Co2AlSi2 in P-3m1, As substituting for Si, 1 in 18 by PBEsol -> average DOS within approximately ±0.4 eV of the Fermi level 0.315 states/eV per atom
Rb2MgCl2I2(100) in I4/mmm, 7.6 Å thin film by mBEEF (remark: doubtful: it includes the strain energy of another functional's geometry) -> surface energy per unit area 0.21 J/m²
GaAl2C(10-10) in P63/mmc, 10.6 Å thin film by r2SCAN -> vacuum work function 4.13 eV
BaRh4Sn6(001) in I-42m, 14.4 Å thin film by r2SCAN+SOC -> theoretical bandgap 0.00 eV
Hf4InC2As in P-6m2 by PET-MAD-S 1.6 (machine-learned potential) -> elastic tensor component C44 97.10 GPa, Voigt-Reuss-Hill Poisson ratio ν_VRH 0.206, polycrystalline longitudinal sound velocity 4.875 km s⁻¹, polycrystalline transverse sound velocity 2.966 km s⁻¹, Debye temperature ΘD from the average sound velocity 382.3 K
MgHgZn2Te4 in I-4 by HSE06 -> length of lattice vector a 6.345 Å, lattice constant c 12.57 Å, density 5.681 g/cc, average nearest-neighbor distance 2.704 Å, average distance between Te and its 4 nearest neighbours 2.741 Å
marcasite-type osmium ditelluride(010), 6.4 Å thin film by LDA -> ionization potential 5.00 eV
LaNiSiN(100) in P4/nmm, 7.6 Å thin film by HSE06 -> average DOS within approximately ±0.2 eV of the Fermi level 0.434 states/eV per atom
Au2CuIn2Sn in P-4m2, Pd substituting for Cu, 1 in 4 by HSE06 -> substitutional energy -0.64 eV
In2Ga3AlAs6 in Pmm2, neutral In-on-Al antisite, 48-atom cell, from the pure elements by r2SCAN+rVV10 (remark: doubtful: it includes the strain energy of another functional's geometry) -> ΔEf 0.50 eV
YZr2N3 in I4/mmm, (001) surface, 20.9 Å film by r2SCAN+D3(BJ) -> surface energy per unit area 2.05 J/m²
Cr3Si-type trimolybdenum silicide, substitutional Pd impurity at the Si site, doped with 25% palladium by PBEsol -> average DOS within approximately ±0.4 eV of the Fermi level 0.535 states/eV per atom